- gas-phase reaction [HfCl4]2 → 2 HfCl4: ωB97M-V//PBE0-D3(BJ) (remark: not checked against measurements) Δ_dissH(298 K) 37.5 kJ mol⁻¹, reaction Gibbs free energy at 298 K and 1 bar -8 kJ mol⁻¹, reaction Gibbs free energy at 500 K and 1 bar -42 kJ mol⁻¹, reaction Gibbs free energy at 700 K and 1 bar -76 kJ mol⁻¹
- the gas-phase reaction [GaMe2(OMe)]2 → 2 GaMe2(OMe): r2SCAN-D4//PBE0-D3(BJ) (remark: not checked against measurements) Δ_dissH(298 K) 185.0 kJ mol⁻¹